Cd-doped rocksalt ZnO with 41.7% of the cation sites substituted, fully relaxed, single Zn₂₈Cd₂₀O₄₈ SQS; DFT-LDA (remark: not checked against measurements); lattice constant a 4.418 Å
wurtzite AlN with Sr on 8.33% of the cation sites and Si on 8.33% of the cation sites, stress-free, one quasi-random Al40Sr4Si4N48 cell; HSE06 hybrid DFT (remark: not checked against measurements); lattice constant a 3.155 Å; lattice constant c 5.070 Å
indium-doped wurtzite GaN (33.3% of cation sites), (0001) film, equibiaxial strain +1%, one SQS realization, cell contents Ga₃₂In₁₆N₄₈; DFT (PBEsol) (remark: not checked against measurements); lattice constant a 3.332 Å; lattice constant c 5.327 Å
zinc blende AlN with Gd on 33.3% of the cation sites, stress-free, one quasi-random Al32Gd16N48 cell; DFT-LDA (remark: not checked against measurements); lattice constant a 4.631 Å
Pca2₁ ZrO₂ with 6.25% Gd on cation sites, compensated by vacancies on 1.56% of O sites, (001) film, equibiaxial strain -2%, one SQS realization, cell contents Zr₃₀Gd₂O₆₃; r2SCAN+rVV10 (remark: not checked against measurements); lattice constant a 5.171 Å; lattice constant b 4.986 Å; lattice constant c 5.196 Å
wurtzite AlN co-doped with Ca (8.33% of cation sites) and Si (8.33% of cation sites), (0001) film, equibiaxial strain 0%, one SQS realization, cell contents Al₄₀Ca₄Si₄N₄₈; r2SCAN meta-GGA (remark: not checked against measurements); lattice constant a 3.145 Å; lattice constant c 5.041 Å
Mg-doped wurtzite AlN with 6.25% cation substitution and compensating N vacancies on 2.08% of N sites, fully relaxed, single Al₄₅Mg₃N₄₇ SQS; r2SCAN+rVV10 (remark: not checked against measurements); lattice constant a 3.129 Å; lattice constant c 4.988 Å
TiO₂/HfO₂ superlattice (rutile phase, (110) stacking), 1/3 cation monolayers per period, unstressed, Pm symmetry, axes as in the undistorted rutile cell, a ≤ b; DFT (PBEsol) (remark: not checked against measurements); lattice constant a 4.787 Å; lattice constant b 4.787 Å; lattice constant c 3.169 Å; volume per formula unit 36.30 Å³; largest deviation of a cell angle from 90° 0.7 degrees